First-principles data

Formula & Space group & System & Method & Remark & Result \\
\hline
amorphous InGaZnO4 & - & O atom (bonded to 2 Ga and 1 Zn; 3.00 Å from the defect) at interstitial H (charge -1; as H on metal; nearest metals Ga at 1.7 Å, Zn at 1.7 Å, Zn at 2.8 Å, Ga at 3.1 Å and Zn at 3.2 Å) & r²SCAN & not checked against measurements; a learned potential made the glass; usually not the lowest form at this charge; without the cell's charged background, about 0.2 eV higher per unit of positive charge; with the core hole its sign may differ & initial-state O 1s binding-energy shift (relative to its element's mean in the defect-free film) 0.25 eV; initial-state O 1s binding-energy shift (relative to the same atom without the defect) -0.34 eV \\
hydroxylated β-Ga2O3(010), with 5.8 terminal OH and 5.8 bridging OH per nm² & - & reaction O-H* + O-Sn(NMe2)3* → (O)2Sn(NMe2)2* + HNMe2 (later ligand exchange; following O-H* + Sn(NMe2)4 → O-Sn(NMe2)3* + HNMe2; the grafted Sn is bonded to one O and one OH of the surface), 1.37 nm² cell & r2SCAN+rVV10 & - & Bader charge of the reacting Sn atom at the transition state 2.36 e; Bader charge of the reacting N atom at the transition state -1.19 e \\
the first transition state in the aqueous cleavage of the Si-N bond of Si(NH2)(OH)2-N(SiH3)2 (a cluster model of silicon nitride) by F⁻ & - & 3 further explicit waters, etchant at 1 mol/L, associative path; at this point: Si-F forms & ωB97M-V/SMD//B3LYP-D4 & - & Si-N Wiberg bond order (bond to the leaving group) 0.71; intrinsic atomic orbital charge on the central Si 1.82 e; intrinsic atomic orbital charge on the leaving N -1.34 e; Si-F Wiberg bond order (forming bond) 0.15 \\
slab model of the orthorhombic Pca21 HfO2 (100) surface (free-standing, 6 cation layers) & - & polar axis c, bare & r2SCAN+rVV10 & not checked against measurements & polar displacement in the film's middle as a share of the bulk's (along the bulk's direction) 85 %; polar displacement of the cations relative to the anions in the film's middle (in-plane magnitude) 0.246 Å; polar displacement of the cations relative to the anions in the film's middle (out-of-plane magnitude) 0.000 Å \\
unsupported 5-cation-layer Hf0.5Zr0.5O2 (101) slab cleaved from the tetragonal P42/nmc phase & - & indexed on a 3.6 × 3.6 × 5.2 Å cell, Hf and Zr in alternate planes, at -1.5% biaxial strain, bare & r2SCAN+rVV10 & not checked against measurements; the k-mesh can miss a band edge & ionisation energy (polarization's positive face) 7.24 eV; ionisation energy (polarization's negative face) 7.30 eV; electron affinity (polarization's positive face) 2.81 eV; electron affinity (polarization's negative face) 2.87 eV; calculated band gap (counting any surface states) 4.43 eV \\
p(2×1)-O/Mo(110) (0.5 ML, threefold hollow) & - & surface Mo atom (bonded to 2 O and 10 Mo, and to O of the adsorbate; 1.1 Å below the adsorbate-free surface's top heavy atom; one of 2 alike) beside intact adsorbed MoO2Cl2, coverage 0.89 per nm² & r2SCAN on r2SCAN+rVV10 geometries & partly dissociated, with a bond stretched by over 18% & Bader charge of Mo (ground state) 0.76 e; Bader charge of Mo (with the core hole, counting its charge) 0.30 e; range of the initial-state Mo 3d5/2 shifts over the like atoms (highest less lowest) 0.10 eV \\
surface reaction CHOH_ads → CH_ads + OH_ads at the N/Ti-terminated (100) surface of TiN & - & - & r2SCAN+rVV10//rev-vdW-DF2 & the same calculation in rev-vdW-DF2 missed its lab check & activation barrier from the adsorbed reactant 0.32 eV \\
gas-phase reaction AlMe2(OEt) → AlHMe2 + MeCHO & - & - & PBE0-D3(BJ) & not checked against measurements & reaction enthalpy at 298 K 205.0 kJ/mol; reaction entropy at 298 K and 1 bar 157 J/(mol K) \\
decomposition of adsorbed Ru(tmm)(CO)2 to adsorbed Ru(CO)2 and adsorbed trimethylenemethane on Ru(10-15) & - & tmm: trimethylenemethane & r2SCAN+rVV10//rev-vdW-DF2 & the same calculation in rev-vdW-DF2 missed its lab check; the saddle is mainly another motion than the bond's breaking & activation barrier from the adsorbed reactant 0.30 eV \\
an extra Mg atom in amorphous Zr2Al2O7 & - & charge +2, Fermi level at mid-gap, mean over cells' lowest sites & r²SCAN & not checked against measurements; a learned potential made the glass & solution energy (against bulk Mg) -2.84 eV; solution energy (against a free Mg atom) -4.55 eV \\
vanadium aluminium carbide & No. 194 & Si incorporated on the C sublattice & r²SCAN & - & magnetic moment of Si 0.0 μB; relaxation volume 13.3 Å³; shortest Si-V distance 2.20 Å \\
elemental silicon-I & - & substitutional Ge atom neighboring H at an interstitial site, charge 0, spin 1/2, about C3v symmetry, nucleus: Si with 4 Si at 2.33 to 2.36 Å, 3.52 Å from the atom with the most spin, mean of 3 alike & PBEsol on HSE06 geometries & this charge is never the stable one; probably depends on the cell's size; rough, as it's sensitive to the k-mesh; the isotropic part lacks core polarization & isotropic ²⁹Si hyperfine coupling a -6.43 MHz; axial ²⁹Si hyperfine coupling b (A∥ = a + 2b) 0.26 MHz \\
bare W(110) & - & (cyclopentadienyl)tris(dimethylamido)zirconium adsorbed on a full inhibitor layer of aniline (bound by aniline → C6H6N* + ½ H2; 2.0 per nm²), 1.48 nm² cell & r2SCAN+rVV10 & not checked against measurements; its electronic state is in doubt & molecular adsorption energy (negative if bound) -1.12 eV \\
HfCp2Me2 adsorbed on α-cristobalite SiO2(101) with 2.4 OSiMe3 and 2.4 OH per nm² & - & coverage 0.61 per nm², intact & r2SCAN+rVV10 & one of several forms of this termination & shortest nonbonded distance from adsorbate Hf to surface H 3.46 Å \\
amorphous In-Zn oxide (In:Zn = 1:1) & - & O atom (neighbours Zn at 1.90 Å (which has 4 O), In at 2.23 Å (6 O), In at 2.31 Å (5 O), In at 2.32 Å (6 O)), defect-free, quenched sample 4, 1 eV broadening, energy scale calibrated to ZnO's measured peak & r2SCAN with half a core hole & such values missed their lab check; a learned potential made the glass & onset of the O K-edge absorption (where the cross-section reaches 0.25 Mb) 531.03 eV; centroid of the O K-edge absorption (over 528 to 548 eV) 538.28 eV; peak energy of the O K-edge absorption (1st of 3 peaks) 534.4 eV; peak energy of the O K-edge absorption (2nd of 3 peaks) 537.5 eV; peak energy of the O K-edge absorption (3rd of 3 peaks) 538.9 eV \\
Ce-doped Pbcn HfO2 (6.25 cat.% Ce) & - & clamped to the polar phase's (111) plane at +1% biaxial strain, in its own lowest orientation, one quasi-random Hf30Ce2O64 cell & r²SCAN & not checked against measurements & energy relative to the polar Pca21 film 34.9 meV per formula unit \\
one Cu atom on free-standing monolayer 1H-MoS2 with a 21.8° tilt boundary of pentagons and heptagons, with Mo-Mo bonds & - & - & HSE06+rVV10 on r2SCAN+rVV10 geometries & the same calculation in r2SCAN+rVV10 missed its lab check & binding energy (at its deepest site, against the free atom, positive if bound) 3.56 eV; energy relative to the free atom (at the transition state for passing through) -2.38 eV; energy relative to an adatom on the pristine sheet (at its deepest site) -2.19 eV; energy relative to an adatom on the pristine sheet (at the transition state for passing through) -1.01 eV \\
amorphous In-Ga-Zn oxide (In:Ga:Zn = 5:1:6) & - & O atom (of those within 4 Å) whose 1s level changes most at an O vacancy (charge +2) & LAK ΔSCF on r2SCAN geometries & not checked against measurements; a learned potential made the glass; without the cell's charged background, about 0.2 eV higher per unit of positive charge; some sites aren't minima in HSE06; some sites include a lasting rearrangement of the glass & core-level O 1s binding-energy shift (relative to its element's mean in the defect-free film, mean over 16 sites) 0.28 eV; core-level O 1s binding-energy shift (relative to its element's mean in the defect-free film, lowest of 16 sites) -0.91 eV; core-level O 1s binding-energy shift (relative to its element's mean in the defect-free film, highest of 16 sites) 1.35 eV \\
titanium monoaluminide & No. 123 & freestanding 0.46-nm-thick (111)-oriented thin film, indices of the four-atom cell, 2 atomic layers & PBEsol on rescaled r2SCAN geometries & not checked against measurements & excess energy over the bulk crystal (0 K) 0.819 eV/atom; excess energy per nominal surface area (0 K) 1.91 J/m² \\
amorphous Si3N4 with 4.3 NH2/nm² and 4.3 NH/nm² vs amorphous SiO2 with 4.1 OH/nm² & - & initial uptake of bis(cyclopentadienyl)dimethylhafnium with no inhibitor, precursor at 10 Pa & transition-state theory on r2SCAN+rVV10 (no better than guessing on published processes) & this method missed its lab check on sticking probabilities; first steps on ideal surfaces, not a film's selectivity; one patch of a glass that a learned potential made; the slab has a lower form; this approach missed its lab check on selectivity & log10 of the uptake rate on Si3N4 over that on SiO2 (150 °C) -8.1; log10 of the uptake rate on Si3N4 over that on SiO2 (250 °C) -7.9; log10 of the uptake rate on Si3N4 over that on SiO2 (350 °C) -7.4 \\
wurtzite-structure AlN containing 16.7 at.% zinc and 16.7 at.% hafnium relative to total cations & - & (0001) film at +1% biaxial strain, one quasi-random Al32Zn8Hf8N48 cell & r2SCAN+rVV10 & this method missed its lab check & electromechanical coupling kt² 16.7 % \\
CuAu-I GaAlAs2 & - & Sb incorporated on the As sublattice, an ordered alloy & r²SCAN & - & Bader charge of the Sb atom (defect charge 0) -1.18 e \\
a 3-atom Rh cluster on Si0.5Ge0.5(100)-(2×1), with one H on each dimer atom & - & lowest form found, including any reaction with the surface & PBEsol & the same calculation in r2SCAN+rVV10 missed its lab check; an atom lies within the surface; it reacts with the surface, and a lower structure may well be missing & binding energy per atom against isolated adatoms (positive if bound) 0.06 eV; energy per atom relative to the bulk metal 0.67 eV; binding energy per atom against free atoms (positive if bound) 6.01 eV \\
the reaction IrH(PF3)4(g) + SiCl4(g) + 3/2 H2(g) → IrSi(s) + 4 PF3(g) + 4 HCl(g) & - & - & r2SCAN+rVV10//rev-vdW-DF2 & this method missed its lab check, putting depositions too far uphill & electronic reaction energy 4.74 eV; reaction free energy with each gas at 1 bar (200 °C) 1.05 eV; reaction free energy with each gas at 1 bar (300 °C) 0.34 eV; reaction free energy with each gas at 1 bar (400 °C) -0.36 eV \\